Calculated properties

## a-Al₂O₃ surface, OH coverage 7.2 nm⁻², etch step *Al + *OH + HF(g) + HF(g) → *Al-F + HF(g) + H2O(g) (HF turning OH into H2O, with a second HF as the proton's relay), surface area of 1.11 nm² per cell
r2SCAN+rVV10 results
remark: one patch of a glass that a learned potential made; the surface is metastable, as it has a lower form
lower bound on the transition state's imaginary frequency: 150 cm-1

## bare GaSb(110) surface, reaction P (adatom) + Sb (top layer) → P (top layer) + Sb (adatom) (an adatom's exchange into the top layer), A = 1.58 nm² per surface cell
r2SCAN+rVV10 results
lower bound on the transition state's imaginary frequency: 97 cm-1

## Ge(111), with one Cl on each top Ge atom, etch step (*Ge)3GeCl + H2O(g) + H2O(g) → (*Ge)3Ge(OH) + HCl(g) + H2O(g) (H2O replacing Cl, with a second H2O as the proton's relay), 1.25 nm² cell
r2SCAN+rVV10 results
remark: so low a frequency is only rough
lower bound on the transition state's imaginary frequency: 57 cm-1

## 2×1-reconstructed Si(001) with all other surface sites terminated by H, reaction GeH3C4H9(g) → GeH2C4H9* + H* (dissociative adsorption) at the two atoms of one dimer (bare Si and bare Si), in-plane supercell area of 2.36 nm²
r2SCAN+rVV10 results
remark: so low a frequency is only rough
lower bound on the transition state's imaginary frequency: 72 cm-1

## a-SiO₂ surface, OH coverage 4.1 nm⁻², etch step (*O)SiF3 + HF(g) + NH3(g) → *OH + NH3(g) + SiF4(g) (HF breaking the last Si-O back bond, with NH3 as the proton's relay; once the site has reacted with 1 HF), initial bond lengths at one Si site: Si–F 1.56, 1.57, 1.57 Å, Si–O 1.59 Å, cell area 1.45 nm²
r2SCAN+rVV10 results
remark: one patch of a glass that a learned potential made; one site of one small amorphous model; the saddle covers only a later part of the step; the surface is metastable, as it has a lower form
lower bound on the transition state's imaginary frequency: 109 cm-1

## amorphous HfO₂ surface bearing 6.7 OH groups per nm², reaction C4H10O3P* + H2 → BuPO3H2 + H* at a full inhibitor layer of butylphosphonic acid (bound by BuPO3H2 + OH* → PC4H10O3* + H2O; 3.3 per nm²), A = 1.19 nm² per cell
r2SCAN+rVV10 results
remark: one patch of a glass that a learned potential made
lower bound on the transition state's imaginary frequency: 98 cm-1
zero-point correction to the transition-state energy (relative to the separated reactants): 0.17 eV

## (0001) surface of β-Si₃N₄ terminated by NH₂ (6.0 nm⁻²) and NH (6.0 nm⁻²), etch step (*N)2(*NH)Ti(NH2) + HCl(g) → (*N)2(*NH)TiCl + NH3(g) (HCl replacing NH2; Ti in place of the reacting Si atom), simulation cell of 1.50 nm²
r2SCAN+rVV10 results
remark: the saddle covers only a later part of the step; so low a frequency is only rough
lower bound on the transition state's imaginary frequency: 69 cm-1

## a-InGaZnO₄ slab with a surface OH concentration of 6.9 per nm², reaction O-H* + BCl3 → O-BCl2* + HCl (first ligand exchange), in-plane supercell area of 1.16 nm²
r2SCAN+rVV10 results
remark: one patch of a glass that a learned potential made; other bonds change too; the saddle covers only part of the step; so low a frequency is only rough
lower bound on the transition state's imaginary frequency: 134 cm-1

## Si₀.₅Ge₀.₅(100) with each Si–Ge dimer capped by OH at Si and H at Ge, alternating sides along the row, etch step (*Ge)2(*GeH)Si(OH) + HF(g) + H2O(g) → (*Ge)2(*GeH)SiF + H2O(g) + H2O(g) (HF replacing OH, with H2O as the proton's relay), Si center, neighbors before reaction O (1.66 Å), Ge (2.39 Å), Ge (2.39 Å) and Ge (2.46 Å), scission of the 1.66 Å bond, 1.22 nm² cell
r2SCAN+rVV10 results
remark: one random arrangement of the alloy; the saddle covers only part of the step; so low a frequency is only rough
lower bound on the transition state's imaginary frequency: 125 cm-1

## clean Si(001)-2×1 with +3.0% in-plane biaxial strain, reaction Ga (adatom) + Si (top layer) → Ga (top layer) + Si (adatom) (an adatom's exchange into the top layer), A = 2.51 nm² per surface cell
r2SCAN+rVV10 results
remark: a bare dimer is flat rather than buckled in some state; on this stretched face a flat dimer may be lower
lower bound on the transition state's imaginary frequency: 47 cm-1

## amorphous TiO₂ surface bearing 4.1 OH groups per nm², reaction MoO2(acac)2 → MoO2(acac)* + acac* (MoO2(acac)2 = bis(acetylacetonato)dioxomolybdenum), A = 1.46 nm² per cell
r2SCAN+rVV10 results
remark: an unconfirmed saddle; one patch of a glass that a learned potential made
lower bound on the transition state's imaginary frequency: 965 cm-1

## 4H-SiC(0001) surface with one OH group bonded to each topmost Si, reaction Ru(tmm)(CO)3 → Ru(tmm)(CO)2* + CO (Ru(tmm)(CO)3 = tricarbonyl(trimethylenemethane)ruthenium), A = 0.98 nm² per cell
r2SCAN+rVV10 results
remark: on the hexagonally stacked one of this polytype's two terraces
lower bound on the transition state's imaginary frequency: 29 cm-1
zero-point correction to the transition-state energy (relative to the separated reactants): -0.03 eV